Calculated properties

Crystal; Symmetry; Case; Method; Remark; Highest zone-center phonon frequency [cm⁻¹]; expt.
Sc₃In₂AgSe₈; R3m, #160; -; HSE06; without LO-TO splitting; 295; -
Cd4S3Se; I4/mmm; +2% uniaxial strain along [100], other dimensions held; MACE-MPA-0 (machine-learned potential); without LO-TO splitting; 229; -
Cu2AlBSe4; I-4; -; r2SCAN; without LO-TO splitting; 539; -
CaCuPN; P4/nmm, #129; -; PBEsol; without LO-TO splitting; 957; -
R-Nb₂O₅; C2/m, #12; under uniaxial strain of -1% in the [001] direction; r2SCAN; without LO-TO splitting; 823; unstrained Nb2O5 (N, C2/m): highest zone-centre phonon 995 cm⁻¹ (298 K)
LiRhF₄; Cmmm, #65; +2.4% strain along the [010] axis, no transverse cell relaxation; HSE06; without LO-TO splitting; 578; -
OsSbS; P2₁/c, #14; -; PBEsol; without LO-TO splitting; 443; -
V₄PdZn; P4/mmm, #123; in the unit cell of V₄NiZn; r2SCAN; without LO-TO splitting; 344; -
In₃PAs₂; I-4m2, #119; -; PBEsol; without LO-TO splitting; 298; -
Rb₃YBr₆; R-3, #148; -; LDA; without LO-TO splitting; 205; -
Zn₆SSe₄Te; P3m1, #156; -; PBEsol; without LO-TO splitting; 314; -
MnNbVO₆; P1, #1; -; PBEsol; without LO-TO splitting; 881; -
Mg₃BiClI₂; Pm, #6; -; r2SCAN; without LO-TO splitting; 290; -
Zr₂PbGeS₆Se₂; Cm, #8; P = 1.5 GPa; PET-OMat-S+D3(BJ) (machine-learned potential); without LO-TO splitting; 508; -
TiOs₂Sn; Fm-3m, #225; -; PBEsol; without LO-TO splitting; 221; -
YCd₂; P6/mmm, #191; -; LDA; without LO-TO splitting; 168; -
InGa₃BBi₅; R3m, #160; in the unit cell of InGa₃BSb₅; r2SCAN; without LO-TO splitting; 523; -
MnAl; Pm-3m, #221; under biaxial strain of -1.6% in the (110) plane; MACE-MPA-0 (machine-learned potential); without LO-TO splitting; 290; -
InVSe₂; P-6m2, #187; applied [0001]–[1-100] shear of +0.75%; MACE-MPA-0 (machine-learned potential); without LO-TO splitting; 284; -
Sc6Lu2InS3; C2/m; -; PBEsol; without LO-TO splitting; 375; -
Ba2CaRuO6; I4/m; -; PBEsol; "not the ground state; without LO-TO splitting"; 750; -
AlAuOSe; Cmme; -; PBEsol; without LO-TO splitting; 554; -
CsK₂As; Fm-3m, #225; -; PBEsol; without LO-TO splitting; 117; -
Hf2AgCu; P4mm; -; PBEsol; without LO-TO splitting; 173; -